Computed values

Formula	System	Functional	Remark	Result
gaseous La(OAc)3	name: tris(acetato)lanthanum	G0W0@ωB97X-D3(BJ)//ωB97X-D3(BJ)	not checked against measurements	binding energy of occupied level 13, counted from the highest, with levels of like energy grouped 25.7 eV; binding energy of occupied level 14, counted from the highest, with levels of like energy grouped 30.2 eV; binding energy of occupied level 15, counted from the highest, with levels of like energy grouped 33.2 eV
gaseous Hf(SiCl3)(NMe2)3	name: tris(dimethylamido)(trichlorosilyl)hafnium	G0W0@ωB97X-D3(BJ)//ωB97X-D3(BJ)	not checked against measurements	binding energy of occupied level 13, counted from the highest, with levels of like energy grouped 15.4 eV; binding energy of occupied level 14, counted from the highest, with levels of like energy grouped 15.7 eV; binding energy of occupied level 15, counted from the highest, with levels of like energy grouped 15.7 eV; binding energy of occupied level 16, counted from the highest, with levels of like energy grouped 16.4 eV; binding energy of occupied level 17, counted from the highest, with levels of like energy grouped 16.6 eV; binding energy of occupied level 18, counted from the highest, with levels of like energy grouped 20.1 eV